DFT results

With PET-MAD-S 1.6 (machine-learned potential), we obtain for Ge1 Pb6 Si5 (P3m1) a ΔE_f of 0.36 eV atom⁻¹.

With BLYP, we obtain for Cu3 Ga1 Ti2 (Cmmm) (remark: doubtful: it includes the strain energy of another functional's geometry) a ΔE_f of -0.03 eV atom⁻¹.

Calculations on Nb3 Ni1 W2 (Pmmm) with DFT (r2SCAN) yield a ΔE_f of 0.31 eV atom⁻¹.

Calculations on In1 N2 Pb1 Ti4 (P-6m2) with optB88-vdW (remark: doubtful: it includes the strain energy of another functional's geometry) yield a ΔE_f of -1.10 eV atom⁻¹.

Calculations on As2 Co1 Rh1 (Pmn21) with DFT-PBEsol yield a ΔE_f of -0.40 eV atom⁻¹.

With PET-MAD-S 1.6 (machine-learned potential), we obtain for CsGeH (P21/m) a ΔE_f of -0.23 eV atom⁻¹.

With SevenNet-l3i5 (machine-learned potential), we obtain for Ag4 Ni1 (Immm) a ΔE_f of 0.15 eV atom⁻¹.

With DFT (LDA), we obtain for Se4 Te2 V2 Zr1 (P3m1) (ferromagnetic configuration) (remark: doubtful: it includes the strain energy of another functional's geometry) a ΔE_f of -0.71 eV atom⁻¹.

With DFT-PBEsol, we obtain for Ag7 Nb1 (Fm-3m) a ΔE_f of 0.31 eV atom⁻¹.

With DFT (LDA), we obtain for Cd1 Hg6 Pb1 Se8 (Pm) (remark: doubtful: it includes the strain energy of another functional's geometry) a ΔE_f of -0.22 eV atom⁻¹.

With GAM, we obtain for Cu6 Sb1 Sn1 (P-6m2) a ΔE_f of -0.07 eV atom⁻¹.

With DFT-PBEsol, we obtain for Cd3 Se5 Zn2 (I-4m2) a ΔE_f of -0.59 eV atom⁻¹.

With vdW-DF, we obtain for Hg2 S3 Sn2 Te1 (R3m) (remark: doubtful: it includes the strain energy of another functional's geometry) a ΔE_f of -0.28 eV atom⁻¹.

Calculations on CsTaCl6 (caesium hexachlorotantalate) (F-43m) with SCAN yield a ΔE_f of -1.81 eV atom⁻¹. Measurements on CsTaCl6 (phase not stated) find a formation enthalpy of -1.8267 eV/atom (single crystal, 298 K).

With hybrid DFT (HSE06), we obtain for Li2CaY3S6 (C2/m) a ΔE_f of -2.13 eV atom⁻¹.

Calculations on Ga2 In1 Pt2 Sc1 (P-3m1) with RPA@r2SCAN yield a ΔE_f of -0.76 eV atom⁻¹.